PET-OMat-S (machine-learned potential) run on InMo7 (Im-3m) finished: mixing energy relative to Mo and In in the Im-3m structure = 221.2 meV atom⁻¹